Simulation summary

| Formula | Space group | Case | Theory | Remark | Result |
|---|---|---|---|---|---|
| low-density amorphous structure of InGaZnO4 at 5.24 grams per cubic centimetre | - | O atom (bonded to 3 In and 1 Zn; 2.65 Å from the defect) at interstitial H (charge -1; as H on metal; nearest metals Zn at 1.7 Å, Zn at 1.8 Å, In at 3.1 Å, In at 3.4 Å and Zn at 3.7 Å) | HSE06 on r2SCAN geometries | such values missed their lab check; a learned potential made the glass; the structure isn't a minimum in HSE06; usually not the lowest form at this charge; includes a lasting rearrangement of the glass | ¹⁷O quadrupolar coupling constant C_Q -2.42 MHz |
| α-quartz SiO2 | P3221 | As on Si's site next to F on O's site, charge -1, spin 1/2, about C1 symmetry, nucleus: F with 1 Si at 1.58 Å, part of the defect, 2.83 Å from the atom with the most spin | r2SCAN on HSE06 geometries | this charge is never the stable one | N↑ − N↓ in the atom's Voronoi cell 0.032 electrons |
| clean copper (111) surface | - | reaction Ru(EtCp)2 → Ru(EtCp)* + EtCp* (Ru(EtCp)2 = bis(ethylcyclopentadienyl)ruthenium) at a full inhibitor layer of 1,3-dimethylimidazol-2-ylidene (bound by IMe → C5H7N2* + ½ H2; 3.4 per nm²), 1.48 nm² cell | optB88-vdW//r2SCAN+rVV10 | not checked against measurements; a surface atom is drawn up, over an unknown barrier; from a constrained structure, not a true saddle | transition-state energy relative to the separated reactants 2.86 eV; E_TS − E_IS, with the adsorbed state as initial state (IS) 3.72 eV; ΔE_TS = E_TS(with inhibitor) − E_TS(without inhibitor), best site on each surface 3.09 eV |
| bare rutile SnO2(110) | - | ordered monolayer of the thiol C18H38S (R-SH → RS* + H*, R = octadecyl, H* on a surface anion) | BEEF-vdW on rev-vdW-DF2 geometries | not checked against measurements; sensitive to the slab's thickness; a small difference, which magnifies errors; at one density or more, the slab's gap closes, so charge may pass between its sides | reaction energy per additional molecule as coverage goes from 3.11 to 4.66 nm⁻² (negative if favourable) -0.7 eV |
| the gas-phase dissociation TiCl2Br2⁻ → TiCl2Br + Br⁻ | - | - | ωB97M-V//ωB97X-D3(BJ) | not checked against measurements; unsure, as CCSD(T) disagrees | fragmentation energy at 0 K 2.82 eV |
| gas-phase dissociative electron attachment e⁻ + Al(nPr)Cl2 → AlCl2⁻ + nPr | - | - | CCSD(T)//ωB97X-D3(BJ) | not checked against measurements | reaction threshold energy from thermochemistry at 0 K 1.05 eV |
| InAs | F-43m | in tension along [110], other stresses relaxed | DFT (r2SCAN) | - | Cauchy stress at 1% tensile strain 0.76 GPa; Cauchy stress at 2.5% tensile strain 1.83 GPa; Cauchy stress at 5% tensile strain 3.47 GPa; Cauchy stress at 7.5% tensile strain 4.90 GPa; Cauchy stress at 10% tensile strain 6.13 GPa; Cauchy stress at 12.5% tensile strain 7.15 GPa |
| CH3NC(CH3)NC* dissociation to CH2NC(CH3)NC* + H* at the (111) surface of rhodium | - | - | rev-vdW-DF2 | this method missed its lab check | activation energy (E_a) relative to the adsorbed reactant state 0.53 eV |
| N_O in amorphous In-Ga-Zn-O (In:Ga:Zn = 1:4:1) | - | mean over sites | hybrid DFT (HSE06) | a learned potential made the glass; not checked against measurements, and a related check on crystals missed | charge-state transition level (+/−) referenced to the VBM 1.89 eV |
| electron-induced loss of a singly charged chlorine cation from gas-phase HfCl(NH2)2 leaving neutral Hf(NH2)2 and 2 free electrons | - | - | PBE0-D3(BJ)//ωB97X-D3(BJ) | not checked against measurements; the spin-orbit correction may lower a closed shell slightly too much | reaction threshold energy from thermochemistry at 0 K 18.30 eV |
| splitting of a free CHI2 molecule into neutral CHI and I fragments | - | - | B2GP-PLYP-D3(BJ)//ωB97X-D3(BJ) | not checked against measurements; a ground state's spin is unsure | ΔE_diss(0 K) 2.56 eV |
| the reaction Ru(cymene)(tmm)* → Ru(cyclo[C(CH(CH3)2)CHCHC(CH2)CHCH])(tmm)* + H* on Ru(0001) | - | cymene: p-cymene, tmm: trimethylenemethane | harmonic transition-state theory on RPBE//rev-vdW-DF2 | the reactant is unbound in this method, so this means little | lg(k_fwd/s⁻¹) at 200 °C 10.1; lg(k_fwd/s⁻¹) at 300 °C 10.7; lg(k_fwd/s⁻¹) at 400 °C 11.0 |